{"formula": "Co8Fe3TiSi4", "sg": "Pm-3m", "xc": "r2SCAN", "net magnetization [Bohr magnetons per atom]": 1.2}
{"formula": "SrK3TeBr3", "sg": "P4/mmm", "xc": "r2SCAN+rVV10", "net magnetization [Bohr magnetons per atom]": 0.0}
{"formula": "LaBa2Si2O2N2F5", "sg": "I-4", "xc": "r2SCAN", "net magnetization [Bohr magnetons per atom]": 0.0}
{"formula": "PdTiCl6", "sg": "Fdd2", "xc": "r2SCAN", "net magnetization [Bohr magnetons per atom]": 0.0}
{"formula": "Pt4Pd4Rh4Li4Ge3Si3", "sg": "C2/m", "xc": "r2SCAN+rVV10", "net magnetization [Bohr magnetons per atom]": 0.0}
{"formula": "copper(II) telluride", "sg": "R-3m", "xc": "r2SCAN+D4", "net magnetization [Bohr magnetons per atom]": 0.0}
{"formula": "GaZn2SbN4", "sg": "Pc", "xc": "r2SCAN+rVV10", "net magnetization [Bohr magnetons per atom]": 0.0}
{"formula": "Mg15TiV4O20", "sg": "P-1", "xc": "r2SCAN+U", "remark": "the magnetic order is undecided", "net magnetization [Bohr magnetons per atom]": 0.0}
{"formula": "Ta12Lu4O35Se", "sg": "Cm", "xc": "r2SCAN", "net magnetization [Bohr magnetons per atom]": 0.0}
{"formula": "Ta2Ti", "sg": "P42/mnm", "xc": "r2SCAN", "net magnetization [Bohr magnetons per atom]": 0.0}
{"formula": "diindium triselenide", "sg": "Cm", "xc": "r2SCAN+rVV10", "net magnetization [Bohr magnetons per atom]": 0.0}
{"formula": "Hf3SiB4", "sg": "P-6m2", "xc": "r2SCAN", "net magnetization [Bohr magnetons per atom]": 0.0}
{"formula": "Na2SrIn2O5", "sg": "C2/m", "xc": "r2SCAN", "net magnetization [Bohr magnetons per atom]": 0.0}
{"formula": "Mg3S2O12Se", "sg": "Cmcm", "xc": "r2SCAN", "net magnetization [Bohr magnetons per atom]": 0.0}
{"formula": "Al6InZn2As7Te2", "sg": "Cmc21", "xc": "r2SCAN", "net magnetization [Bohr magnetons per atom]": 0.0}
{"formula": "BiGeTe3", "sg": "R-3", "xc": "r2SCAN+rVV10", "net magnetization [Bohr magnetons per atom]": 0.0}
{"formula": "BeZn7TeSe7", "sg": "R3m", "xc": "r2SCAN", "net magnetization [Bohr magnetons per atom]": 0.0}
{"formula": "Nb2CoAl3", "sg": "Cmcm", "xc": "r2SCAN", "net magnetization [Bohr magnetons per atom]": 0.0}
{"formula": "ReMg2N3", "sg": "C2/c", "xc": "r2SCAN", "net magnetization [Bohr magnetons per atom]": 0.0}
{"formula": "In2Zr", "sg": "I41/amd", "xc": "r2SCAN", "net magnetization [Bohr magnetons per atom]": 0.0}
{"formula": "IrCa36N11Te18", "sg": "P321", "xc": "HSEsol", "net magnetization [Bohr magnetons per atom]": 0.0}
{"formula": "Rb2Te", "sg": "P-3m1", "xc": "r2SCAN+rVV10", "net magnetization [Bohr magnetons per atom]": 0.0}
{"formula": "CaHfB2O6", "sg": "R-3", "xc": "HSE06", "net magnetization [Bohr magnetons per atom]": 0.0}
{"formula": "FeCu2S3", "sg": "Cc", "xc": "r2SCAN", "net magnetization [Bohr magnetons per atom]": 0.0}